Computed values

Within r²SCAN, an In atom (bonded to 6 O; to 5 O without the defect; 3.93 Å from the defect) at an O vacancy (charge +2; the missing O was bonded to 3 In and 1 Ga; nearest metals In at 2.4 Å, In at 2.4 Å, Ga at 2.5 Å, In at 2.6 Å and Ga at 3.1 Å) in amorphous In-Ga oxide (In:Ga = 1:1) (remark: not checked against measurements; a learned potential made the glass; includes a lasting rearrangement of the glass; without the cell's charged background, about 0.2 eV higher per unit of positive charge; with the core hole its sign may differ) is found to have an initial-state In 1s binding energy relative to the average for indium in the defect-free film of 0.20 eV and an initial-state In 1s core-level binding energy shift relative to the same atom in the defect-free structure of 0.24 eV.
An In atom (bonded to 5 O; 3.78 Å from the defect) at an O vacancy (charge +2; the missing O was bonded to 2 In and 1 Ga; nearest metals Ga at 2.1 Å, In at 2.2 Å, In at 2.3 Å, In at 3.1 Å and Zn at 3.4 Å) in amorphous In-Ga-Zn-O (In:Ga:Zn = 3:1:1) was studied in r²SCAN (remark: not checked against measurements; a learned potential made the glass; without the cell's charged background, about 0.2 eV higher per unit of positive charge; with the core hole its sign may differ), where its initial-state In 1s binding energy relative to the average for indium in the defect-free film equals -0.27 eV and its initial-state In 1s core-level binding energy shift relative to the same atom in the defect-free structure equals -0.05 eV.
An In atom (neighbours O at 2.06, 2.13, 2.20 and 2.21 Å; H at 1.77 Å; nearest metal Zn at 3.24 Å; 1.77 Å from the defect) at an O vacancy holding two H (charge +2; as one H on metal and a hydroxyl; the missing O was bonded to 4 In; nearest metals In at 2.1 Å, In at 2.3 Å, In at 2.3 Å, In at 2.7 Å and Zn at 3.7 Å) in amorphous indium zinc oxide with an atomic In:Zn ratio of 2:1 was studied in r²SCAN (remark: not checked against measurements; a learned potential made the glass; without the cell's charged background, about 0.2 eV higher per unit of positive charge; with the core hole its sign may differ), where its initial-state In 1s binding energy relative to the average for indium in the defect-free film equals 0.24 eV and its initial-state In 1s core-level binding energy shift relative to the same atom in the defect-free structure equals 0.25 eV.
Within r²SCAN, an In atom (with a share of the trapped electrons; neighbours O at 2.10, 2.19, 2.21, 2.34 and 2.50 Å; nearest metal In at 2.74 Å; 2.72 Å from the defect) at interstitial H (charge -1; as a hydroxyl; nearest metals In at 2.6 Å, In at 2.7 Å, In at 2.7 Å, In at 3.0 Å and In at 3.1 Å) in amorphous In-Ga-Zn-O (In:Ga:Zn = 4:1:1) (remark: not checked against measurements; a learned potential made the glass; it may ionize in a larger cell; metals trap two of the electrons, and in HSE06 such forms are almost never as stable as charge +1; without the cell's charged background, about 0.2 eV higher per unit of positive charge; with the core hole its sign may differ) is found to have an initial-state In 1s binding energy relative to the average for indium in the defect-free film of 0.18 eV and an initial-state In 1s core-level binding energy shift relative to the same atom in the defect-free structure of -0.01 eV.
Within r²SCAN, an In atom (bonded to 5 O; to 6 O without the defect; 2.80 Å from the defect) at an O vacancy holding two H (charge +2; as one H on metal and a hydroxyl; the missing O was bonded to 3 In and 1 Zn; nearest metals Zn at 1.8 Å, In at 2.2 Å, In at 2.3 Å, In at 2.8 Å and In at 3.0 Å) in amorphous In-Zn oxide (In:Zn = 1:1) (remark: not checked against measurements; a learned potential made the glass; without the cell's charged background, about 0.2 eV higher per unit of positive charge; with the core hole its sign may differ) is found to have an initial-state In 1s binding energy relative to the average for indium in the defect-free film of 0.23 eV and an initial-state In 1s core-level binding energy shift relative to the same atom in the defect-free structure of 0.11 eV.
Within r²SCAN, an In atom (bonded to 4 O and 1 H; to 4 O without the defect; 1.87 Å from the defect) at an O vacancy holding one H (charge +1; as H on metal; the missing O was bonded to 1 In and 3 Zn; nearest metals Zn at 1.7 Å, In at 1.9 Å, Zn at 2.2 Å, Zn at 2.7 Å and In at 3.3 Å) in amorphous indium zinc oxide with an atomic In:Zn ratio of 1:2 (remark: not checked against measurements; a learned potential made the glass; without the cell's charged background, about 0.2 eV higher per unit of positive charge; with the core hole its sign may differ) is found to have an initial-state In 1s binding energy relative to the average for indium in the defect-free film of 0.65 eV and an initial-state In 1s core-level binding energy shift relative to the same atom in the defect-free structure of 0.27 eV.
An In atom (neighbours O at 2.09, 2.13, 2.15, 2.28, 2.31 and 2.35 Å; nearest metal In at 3.16 Å; 2.55 Å from the defect) at interstitial H (charge +1; as a hydroxyl; nearest metals In at 2.6 Å, In at 2.6 Å, In at 2.6 Å, In at 2.7 Å and In at 2.8 Å) in am-In2O3 was studied in r²SCAN (remark: not checked against measurements; a learned potential made the glass; without the cell's charged background, about 0.2 eV higher per unit of positive charge; with the core hole its sign may differ), where its initial-state In 1s binding energy relative to the average for indium in the defect-free film equals 0.62 eV and its initial-state In 1s core-level binding energy shift relative to the same atom in the defect-free structure equals 0.39 eV.
Within r²SCAN, an In atom (bonded to 6 O; 3.40 Å from the defect) at an O vacancy holding one H (charge -1; as H on metal; the missing O was bonded to 2 In and 1 Ga; nearest metals In at 1.9 Å, In at 2.0 Å, Ga at 2.8 Å, In at 3.4 Å and In at 3.4 Å) in amorphous In-Ga oxide (In:Ga = 2:1) (remark: not checked against measurements; a learned potential made the glass; it may ionize in a larger cell; metals trap two of the electrons, and in HSE06 such forms are almost never as stable as charge +1; includes a lasting rearrangement of the glass; without the cell's charged background, about 0.2 eV higher per unit of positive charge; with the core hole its sign may differ) is found to have an initial-state In 1s binding energy relative to the average for indium in the defect-free film of -0.24 eV and an initial-state In 1s core-level binding energy shift relative to the same atom in the defect-free structure of -0.04 eV.
An In atom (bonded to 6 O; to 5 O without the defect; 2.70 Å from the defect) at interstitial H (charge -1; as a hydroxyl; nearest metals In at 2.4 Å, In at 2.7 Å, In at 2.8 Å, In at 2.8 Å and Zn at 3.2 Å) in amorphous indium zinc oxide with an atomic In:Zn ratio of 5:1 was studied in r²SCAN (remark: not checked against measurements; a learned potential made the glass; it may ionize in a larger cell; metals trap two of the electrons, and in HSE06 such forms are almost never as stable as charge +1; includes a lasting rearrangement of the glass; without the cell's charged background, about 0.2 eV higher per unit of positive charge; with the core hole its sign may differ), where its initial-state In 1s binding energy relative to the average for indium in the defect-free film equals 0.34 eV and its initial-state In 1s core-level binding energy shift relative to the same atom in the defect-free structure equals 0.06 eV.
Within r²SCAN, an In atom (bonded to 6 O; 3.79 Å from the defect) at interstitial H (charge -1; as H on metal; nearest metals Ga at 1.6 Å, Ga at 1.9 Å, Ga at 2.6 Å, Ga at 2.9 Å and Ga at 3.0 Å) in amorphous indium gallium oxide with an atomic In:Ga ratio of 1:5 (remark: not checked against measurements; a learned potential made the glass; usually not the lowest form at this charge; without the cell's charged background, about 0.2 eV higher per unit of positive charge; with the core hole its sign may differ) is found to have an initial-state In 1s binding energy relative to the average for indium in the defect-free film of 0.10 eV and an initial-state In 1s core-level binding energy shift relative to the same atom in the defect-free structure of -0.15 eV.
Within r²SCAN, an In atom (bonded to 5 O; 4.00 Å from the defect) at an O vacancy holding one H (charge +1; as H on metal; the missing O was bonded to 1 In, 1 Ga and 1 Zn; nearest metals Ga at 1.7 Å, In at 2.3 Å, Zn at 2.4 Å, In at 3.3 Å and Zn at 3.3 Å) in amorphous In-Ga-Zn-O (In:Ga:Zn = 2:1:2) (remark: not checked against measurements; a learned potential made the glass; without the cell's charged background, about 0.2 eV higher per unit of positive charge; with the core hole its sign may differ) is found to have an initial-state In 1s binding energy relative to the average for indium in the defect-free film of 0.64 eV and an initial-state In 1s core-level binding energy shift relative to the same atom in the defect-free structure of 0.21 eV.
An In atom (bonded to 5 O; 3.30 Å from the defect) at interstitial H (charge -1; as H on metal; nearest metals Zn at 1.7 Å, In at 1.8 Å, In at 2.6 Å, In at 3.3 Å and Ga at 3.7 Å) in amorphous In-Ga-Zn oxide (In:Ga:Zn = 3:2:1) was studied in r²SCAN (remark: not checked against measurements; a learned potential made the glass; usually not the lowest form at this charge; without the cell's charged background, about 0.2 eV higher per unit of positive charge; with the core hole its sign may differ), where its initial-state In 1s binding energy relative to the average for indium in the defect-free film equals -0.21 eV and its initial-state In 1s core-level binding energy shift relative to the same atom in the defect-free structure equals -0.53 eV.
An In atom (bonded to 5 O; 2.32 Å from the defect) at interstitial H (charge -1; as a hydroxyl; nearest metals In at 2.3 Å, In at 2.5 Å, Zn at 2.5 Å, Zn at 2.6 Å and Zn at 2.7 Å) in amorphous In-Ga-Zn-O (In:Ga:Zn = 2:1:3) was studied in r²SCAN (remark: not checked against measurements; a learned potential made the glass; metals trap two of the electrons, and in HSE06 such forms are almost never as stable as charge +1; without the cell's charged background, about 0.2 eV higher per unit of positive charge; with the core hole its sign may differ), where its initial-state In 1s binding energy relative to the average for indium in the defect-free film equals 0.32 eV and its initial-state In 1s core-level binding energy shift relative to the same atom in the defect-free structure equals 0.10 eV.